Simulation summary

Within r2SCAN+U, monoclinic CrSnF<sub>4</sub> [C2/c] (remark: has imaginary modes) is found to have a most negative phonon frequency of -88 1/cm, a highest phonon frequency ω<sub>max</sub> of 502 1/cm and a highest long-wavelength LO phonon frequency ω<sub>LO</sub> of 502 1/cm.